Computed values

formula; system; method; remark; Gibbs energy barrier at 25 °C (largest rise from the reactants or any minimum reached first) [kJ/mol]
Si-H bond oxidation by HO2⁻ in water (Si cluster model Si(SiH3)3-H); 6 additional explicit waters, etchant concentration 1 mol L⁻¹, via a stepwise oxidation mechanism, not the lowest route located; r²SCAN-D4/SMD//B3LYP-D4; this method missed its lab check; 50.5